Calculated properties

Within HSE, chalcopyrite CuBSe2 (space group I-42d, no. 122) (-3% (001) biaxial strain) is found to have a theoretical direct band gap of 2.685 eV, a median optical transition energy of 6.338 eV, a strain-induced change in total energy of 14.51 meV/atom and an average in-plane normal stress (+ tensile, − compressive) of -4.521 GPa.
Within MGGAC, Pt2Ni3Al5 (space group C2/m, no. 12) (-1.5% (001) biaxial strain) is found to have an electronic density of states near the Fermi level (within about 0.2 eV) of 0.362 states/eV per atom.
Zn3SSeTe (space group Imm2, no. 44) was studied in GGA-PBEsol, where its average electron effective mass equals 0.11 m₀.
Hf4CuAu3Ge8 (space group I-42m, no. 121) was studied in GGA-PBEsol, where its electronic density of states near the Fermi level (within about 0.4 eV) equals 0.390 states/eV per atom.
CrPd2 (space group Fmmm, no. 69) was studied in MS1, where its electronic density of states near the Fermi level (within about 0.4 eV) equals 0.659 states/eV per atom and its highest spin moment of any atom equals 2.903 μB.
Within HSE, hexagonal close-packed elemental tantalum (remark: doubtful: it includes the strain energy of another functional's geometry) is found to have a total-energy difference E − E_Pm-3n of 328.3 meV/atom.
Rb2MoWCl12 (space group R-3m, no. 166) (+3% (0001) biaxial strain) was studied in r²SCAN (remark: doubtful: the average over energy may be far from the value at the Fermi level itself, and can even change the other way), where its electronic density of states near the Fermi level (within about 0.4 eV) equals 0.465 states/eV per atom.
Within WC, Cs2BaCd2Se4 (space group C2/m, no. 12) (remark: doubtful: it includes the strain energy of another functional's geometry) is found to have a formation energy from the elements of -1.2 eV atom⁻¹.
SrMnTeO6 (space group P312, no. 149) was studied in MS-PBEl, where its volume per atom equals 14 Å³ per atom.
Within r²SCAN, Hg2Pb3S4Se (space group I-4m2, no. 119) is found to have a volume per atom of 32 Å³ per atom.
In5GaP6 (space group P3m1, no. 156) ((0001) in-plane biaxial strain of +2%, no out-of-plane cell relaxation) was studied in GGA-PBEsol, where its strain-induced change in total energy equals 9.518 meV/atom and its average in-plane normal stress (+ tensile, − compressive) equals 2.986 GPa.
Within HSE, Mg2HfZrIr2Ga2 (space group P-4m2, no. 115) (remark: doubtful: it includes the strain energy of another functional's geometry) is found to have a formation energy from the elements of -0.6 eV atom⁻¹.
SrTiV2O8 (space group P-3m1, no. 164) (P-3 starting geometry) was studied in PET-MAD-S 1.6+D3(BJ) (machine-learned potential), where its total-energy difference E − E_P-3m1 equals 0.87 meV/atom.
Within GGA-PBEsol, HfNb2AlC2 (space group P63/mmc, no. 194) is found to have a formation energy from the elements of -0.7 eV atom⁻¹.
Within v2-sregTM, La2Zn3In5 (space group C2, no. 5) is found to have an electronic density of states near the Fermi level (within about 0.2 eV) of 0.263 states/eV per atom.
Ir5Ni2Si2Ge2 (space group P3m1) was studied in DFT-LDA, where its volume per atom equals 14 Å³ per atom.
SrSc2S4 (space group I422) was studied in GGA-PBEsol, where its formation energy from the elements equals -1.8 eV atom⁻¹.
V3WCN2 (space group Imm2, no. 44) was studied in GGA-PBEsol, where its volume per atom equals 10 Å³ per atom.
Li2NaTa3O9 (space group P-3m1, no. 164) was studied in HSE, where its theoretical direct band gap equals 3.871 eV.
Within rVV10, CH4N2S (space group P21212) is found to have a volume per atom of 11 Å³ per atom.
Sn2O (space group P42/mnm, no. 136) was studied in WC, where its electronic density of states near the Fermi level (within about 0.2 eV) equals 0.427 states/eV per atom.
InAl5P3Sb3 (space group P3m1, no. 156) (+0.8% (0001) biaxial strain) was studied in PET-OMat-S (machine-learned potential), where its strain-induced change in total energy equals 1.162 meV/atom and its average in-plane normal stress (+ tensile, − compressive) equals 0.884 GPa.
CdBe7S5Se3 (space group P3m1, no. 156) was studied in GGA-PBEsol, where its average electron effective mass equals 0.50 m₀.
Cs2PdHg2Cl8 (space group C2/m) was studied in r²SCAN, where its theoretical direct band gap equals 2.114 eV.